First-principles data

YMg (100) [Pm-3m] deposited on ZnO (11-20) [P63mc] by r²SCAN+rVV10 -> shortest nearest-neighbour distance across the interface 2.09 Å, interface dipole potential step ΔV -1.59 eV
CuInSe2 (110) [I-42d] deposited on CuI (110) [F-43m] by r²SCAN+rVV10 -> W_sep 0.734 J/m², shortest nearest-neighbour distance across the interface 2.34 Å, interface dipole potential step ΔV 0.193 eV
Fe2LaO5Ra (space group P4/mmm, no. 123) by r²SCAN -> ΔE_f -2.49 eV atom⁻¹
junction between In0.125Ga0.875As0.625Sb0.375 and In0.125Al0.5625Ga0.3125As0.4375Sb0.5625, (001) orientation, at the in-plane lattice constant of InP by HSE06 with spin–orbit coupling -> E_c(In0.125Al0.5625Ga0.3125As0.4375Sb0.5625) - E_c(In0.125Ga0.875As0.625Sb0.375) 0.680 eV, E_v(In0.125Ga0.875As0.625Sb0.375) - E_v(In0.125Al0.5625Ga0.3125As0.4375Sb0.5625) 0.103 eV, calculated energy gap of In0.125Ga0.875As0.625Sb0.375 0.596 eV, calculated energy gap of In0.125Al0.5625Ga0.3125As0.4375Sb0.5625 1.38 eV
CaS (100) [Fm-3m]/Sr2TiO4 (001) [I4/mmm] heterojunction, lattice match 2 by r²SCAN+rVV10 with HSE06 band edges -> E_v(CaS) - E_v(Sr2TiO4) 0.345 eV, E_c(CaS) - E_c(Sr2TiO4) 0.206 eV
In2O3 (100) [Ia-3]/GeAsSe (001) [Pnna] heterojunction by r²SCAN+rVV10 with HSE06 band edges -> E_v(In2O3) - E_v(GeAsSe) -1.71 eV, E_c(In2O3) - E_c(GeAsSe) -1.38 eV
CaSnO3 (001) [Pnma]/BeTe (110) [F-43m] heterojunction by r²SCAN+rVV10 with HSE06 band edges -> E_v(CaSnO3) - E_v(BeTe) -2.68 eV, E_c(CaSnO3) - E_c(BeTe) -0.856 eV
P-31m Ta2N(10-10) on 4H SiC(11-20) by r²SCAN+rVV10 with HSE06 band edges (remark: this method failed a lab check: a barrier's change between two metals on one substrate) -> Schottky barrier to the conduction band 1.57 eV, Schottky barrier to the valence band 1.57 eV